First-principles data

Within r²SCAN+D3(BJ), Ti3STe5 (space group P3m1) (on the lattice of Hf3STe5) is found to have a density of states within about 0.2 eV of the Fermi level of 0.435 states/eV per atom. LiZnCdGaSe₄ (space group I4̄, tetragonal) ((110) in-plane biaxial strain of +2.25%, no out-of-plane cell relaxation) was studied in B1WC, where its theoretical band gap equals 2.21 eV. CaPd₆Bi (space group Amm2, orthorhombic) was studied in DFT-PBEsol, where its density of states within about 0.4 eV of the Fermi level equals 0.533 states/eV per atom and its energy relative to the P4/mmm order equals -2.960 meV/atom. Cu2ZnSnSe2Te2 (space group C2) was studied in PET-MAD-S 1.6 (machine-learned potential), where its shear modulus (Hill average) equals 23.06 GPa, its Young's modulus (Hill average) equals 60.60 GPa, its Poisson's ratio (Hill average) equals 0.314, its longitudinal speed of sound in a polycrystal equals 3.826 km/s, its transverse speed of sound in a polycrystal equals 1.991 km/s and its elastic Debye temperature equals 224.3 K. LaFe₂C₂ (space group I4/mmm, tetragonal) was studied in optPBE-vdW, where its volume equals 12.6 Å³/atom. Within DFT-HSE06, Ag2LiSbSe4 (space group I-42m) is found to have a volume of 27.4 Å³/atom. Within DFT-PBEsol, TlAlPo₂ (space group I4/mcm, tetragonal) (+1.5% equibiaxial strain in (001)) is found to have a volume of 32.2 Å³/atom. LaAu2Li2 (space group I4/mmm) was studied in DFT-HSE06, where its lowest optical phonon at the zone centre (negative if imaginary) equals 64.33 cm⁻¹.